First-principles data

r2SCAN+rVV10 predicts that a t-Hf$_{0.5}$Zr$_{0.5}$O$_{2}$ (112) slab in vacuum (P42/nmc, 8 cation layers) (3 peroxo-type O adatom(s) per 37 Å² surface cell on each side, layer-by-layer Hf/Zr ordering, indices of the 3.6 × 3.6 × 5.2 Å bulk cell) (remark: not checked against measurements) has a mid-film cation–anion polar displacement (in-plane magnitude) of 0.035 angstrom and a magnitude of the out-of-plane cation–anion polar displacement at the film center of 0.002 angstrom.
r2SCAN+rVV10 gives a t-HfO$_{2}$ (112) slab in vacuum (P42/nmc, 8 cation layers) (Miller indices referred to a 3.6 × 3.6 × 5.2 Å cell, 3 HCl adsorbed per 36 Å² surface cell on each side) (remark: not checked against measurements; it may have no barrier to the lower form; only metastable) a mid-film cation–anion polar displacement (in-plane magnitude) of 0.072 angstrom and a magnitude of the out-of-plane cation–anion polar displacement at the film center of 0.013 angstrom.